When In2Al2N3P [Pm] is calculated with DFT-PBEsol, the density of states within about 0.4 eV of the Fermi level is 0.062 states/eV per atom.

When D019 Ti3In [P63/mmc] is calculated with r²SCAN+rVV10, the density of states within about 0.4 eV of the Fermi level is 1.112 states/eV per atom.